Computed values

surface reaction SiH3N(CH3)2(ads) → SiH2N(CH3)2(ads) + H(ads) on Co/Si-terminated CoSi(100) initially covered with N(CH3)2 at 3.4 per nm², slab cell with a surface area of 1.17 nm² by harmonic transition-state theory on RPBE//rev-vdW-DF2 (remark: the layer rearranges into a higher form than its reference, and a lower one may exist; it may split as it lands; may be too fast, as any rise to the separated fragments isn't counted; the reactant is unbound in this method, so this means little) => log10 of the forward rate constant in s⁻¹ at 200 °C 12.4, log10 of the forward rate constant in s⁻¹ at 300 °C 12.6, log10 of the forward rate constant in s⁻¹ at 400 °C 12.7
elementary step Zr(CH3C(CH2)CH3)Br3* → ZrBr3* + CH3C(CH2)CH3* on Al-terminated D0_23 ZrAl3(110) by harmonic transition-state theory on optB88-vdW//rev-vdW-DF2 (remark: the same calculation in rev-vdW-DF2 missed its lab check on barriers; close to its periodic image, so may depend on the cell's size) => log10 of the forward rate constant in s⁻¹ at 200 °C 2.0, log10 of the forward rate constant in s⁻¹ at 300 °C 4.0, log10 of the forward rate constant in s⁻¹ at 400 °C 5.5, log10 of the reverse rate constant in s⁻¹ at 300 °C, per site at unit coverages 6.7
step Si2H6* + Br* → SiH3SiH2* + HBr* on tetragonal MoSi2(110) terminated by Mo/Si by harmonic transition-state theory on r2SCAN+rVV10//rev-vdW-DF2 (remark: the same calculation in rev-vdW-DF2 missed its lab check on barriers; an adsorbate has partly split) => lg(kf/s⁻¹) at 200 °C, site-normalised, unit coverages 0.6, lg(kf/s⁻¹) at 300 °C, site-normalised, unit coverages 2.7, lg(kf/s⁻¹) at 400 °C, site-normalised, unit coverages 4.2, log10 of the reverse rate constant in s⁻¹ at 300 °C, per site at unit coverages 10.3
reaction Ir(C2H4)2(acac)* → Ir(C2H4)(acac)* + C2H4* on Ir(211) precovered with 7.7 NH per nm², 1.82 nm² cell, acac: acetylacetonate by harmonic transition-state theory on RPBE//rev-vdW-DF2 (remark: the barrier may be far too high, as the path may not begin at the reactant's lowest pose; may be too fast, as any rise to the separated fragments isn't counted; the reactant is unbound in this method, so this means little) => log10 of the forward rate constant in s⁻¹ at 200 °C 6.8, log10 of the forward rate constant in s⁻¹ at 300 °C 8.1, log10 of the forward rate constant in s⁻¹ at 400 °C 9.0
the reaction AlH(CH3)2* → Al(CH3)2* + H* on Al/Sc-terminated Al3Sc(111) precovered with 10.3 Sc per nm², 1.16 nm² cell by harmonic transition-state theory on RPBE//rev-vdW-DF2 (remark: the program warned about an electronic state; it may split as it lands) => log10 of the forward rate constant in s⁻¹ at 200 °C 10.6, log10 of the forward rate constant in s⁻¹ at 300 °C 11.1, log10 of the forward rate constant in s⁻¹ at 400 °C 11.5
the reaction Co(tmeda)* + O* → Co(CH3N(CH3)CH2CHN(CH3)CH3)* + OH* on Co(0001), tmeda: tetramethylethylenediamine by harmonic transition-state theory on rev-vdW-DF2 (remark: this method missed its lab check on barriers) => lg(kf/s⁻¹) at 200 °C, site-normalised, unit coverages -4.5, lg(kf/s⁻¹) at 300 °C, site-normalised, unit coverages -1.5, lg(kf/s⁻¹) at 400 °C, site-normalised, unit coverages 0.7, log10 of the reverse rate constant in s⁻¹ at 300 °C, per site at unit coverages 4.7
reaction Al(Me-amd)Cl* → AlCl* + Me-amd* on Al-terminated Ni2Al3(10-11), Me-amd: N,N'-dimethylacetamidinate by harmonic transition-state theory on r2SCAN+rVV10//rev-vdW-DF2 (remark: the same calculation in rev-vdW-DF2 missed its lab check on barriers) => log10 of the forward rate constant in s⁻¹ at 200 °C 4.3, log10 of the forward rate constant in s⁻¹ at 300 °C 6.0, log10 of the forward rate constant in s⁻¹ at 400 °C 7.2, log10 of the reverse rate constant in s⁻¹ at 300 °C, per site at unit coverages 5.1
SiH3SiH2SiH2_ad → SiH3SiH2_ad + SiH2_ad on NiSi(010) (Ni/Si-term., b < a < c) by harmonic transition-state theory on r2SCAN+rVV10//rev-vdW-DF2 (remark: the same calculation in rev-vdW-DF2 missed its lab check on barriers; an adsorbate has partly split; the barrier may be far too high, as the path may not begin at the reactant's lowest pose) => log10 of the forward rate constant in s⁻¹ at 200 °C 6.3, log10 of the forward rate constant in s⁻¹ at 300 °C 7.5, log10 of the forward rate constant in s⁻¹ at 400 °C 8.3
the reaction CH3CH2I* → CH3CHI* + H* on Mo(110) precovered with 8.9 Cl per nm², 1.12 nm² cell by harmonic transition-state theory on RPBE//rev-vdW-DF2 (remark: the layer rearranges into a higher form than its reference, and a lower one may exist; the reactant is unbound in this method, so this means little) => log10 of the forward rate constant in s⁻¹ at 200 °C -18.6, log10 of the forward rate constant in s⁻¹ at 300 °C -13.3, log10 of the forward rate constant in s⁻¹ at 400 °C -9.5
reaction Ti(N(CH3)2)2Cl2* → Ti(CH3NCH2)(N(CH3)2)Cl2* + H* on Si-terminated C49-TiSi2(021) (axes a < c < b) by harmonic transition-state theory on r2SCAN+rVV10//rev-vdW-DF2 (remark: the same calculation in rev-vdW-DF2 missed its lab check on barriers; the barrier may be too low, as DFT didn't follow the whole path) => log10 of the forward rate constant in s⁻¹ at 200 °C 5.9, log10 of the forward rate constant in s⁻¹ at 300 °C 7.1, log10 of the forward rate constant in s⁻¹ at 400 °C 7.9, log10 of the reverse rate constant in s⁻¹ at 300 °C, per site at unit coverages 3.6, log10 of the reaction probability per incident gas molecule at 300 °C 0.0
reaction Ni(tmeda)(C2H5)Cl* → Ni(tmeda)(C2H4)Cl* + H* on Al-terminated NiAl(100), tmeda: tetramethylethylenediamine by harmonic transition-state theory on optB88-vdW//rev-vdW-DF2 (remark: the same calculation in rev-vdW-DF2 missed its lab check on barriers; a bond is so stretched that an adsorbate may be little more than its pieces; a pose with a barely broken bond is lower; the path may rise further; only an estimate, as no saddle converged) => log10 of the forward rate constant in s⁻¹ at 200 °C 11.9, log10 of the forward rate constant in s⁻¹ at 300 °C 12.2, log10 of the forward rate constant in s⁻¹ at 400 °C 12.4
reaction Ni(Me-amd)2* + O* → Ni(CH3NC(CH3)NCH2)(Me-amd)* + OH* on Ni(111), Me-amd: N,N'-dimethylacetamidinate by harmonic transition-state theory on rev-vdW-DF2 (remark: this method missed its lab check on barriers; the barrier may be too low, as DFT didn't follow the whole path) => lg(kf/s⁻¹) at 200 °C, site-normalised, unit coverages 2.8, lg(kf/s⁻¹) at 300 °C, site-normalised, unit coverages 4.7, lg(kf/s⁻¹) at 400 °C, site-normalised, unit coverages 6.0, log10 of the reverse rate constant in s⁻¹ at 300 °C, per site at unit coverages 4.1